Within r2SCAN, orthorhombic TbIrSi (space group Pnma) (remark: 4f moments left out) is found to have a net magnetic moment μ of 0.00 μB per atom.

hexagonal InZr4N3 (space group P63/mmc) was studied in r2SCAN, where its modulus of rigidity equals 112 GPa and its Young modulus equals 280 GPa.